bare W(110), ordered monolayer of C6H6O (R-OH → RO* + ½ H2, R = phenyl), 4.04 molecules per nm², 2 per cell / rev-vdW-DF2 (remark: this kind of calculation missed its lab check; a ring has leant over, and binds through its carbons) / z_max(molecules) − z_max(uncoated surface), excluding H atoms 4.1 Å